First-principles data

| Crystal | Symmetry | Functional | Average nearest-neighbor distance at the 7-coordinate Gd site [angstrom] |
|---|---|---|---|
| GdHO2 | P21/m | DFT-PBEsol | 2.361 |